Simulation summary

In-Ga-Zn oxide (amorphous, 2:3:1 metal atomic ratio), Ga atom (bonded to 5 O; to 6 O without the defect; 2.31 Å from the defect) at an O vacancy holding one H (charge -1; as H on metal; the missing O was bonded to 2 In and 2 Ga; nearest metals In at 1.6 Å, In at 2.1 Å, Ga at 2.2 Å, Ga at 2.3 Å and Zn at 3.4 Å) by LAK on r2SCAN geometries (remark: such values missed their lab check; a learned potential made the glass; metals trap two of the electrons, and in HSE06 such forms are almost never as stable as charge +1) => quadrupole coupling C_Q of ⁷¹Ga 17.3 MHz